DFT results

MgPd₂Ag₆ in C2/m / r²SCAN / permittivity at 633 nm (ε1) -9.6 / permittivity at 633 nm (ε2) 6.3
NaTlN in C2/m / r²SCAN / permittivity at 633 nm (ε1) -8.2 / permittivity at 633 nm (ε2) 11
YPtGa₆ in P4/mmm / r²SCAN / permittivity at 633 nm (ε1) -3.0 / permittivity at 633 nm (ε2) 26
Mg₄PdCu₂ in R3̄m / r²SCAN / permittivity at 633 nm (ε1) -16 / permittivity at 633 nm (ε2) 11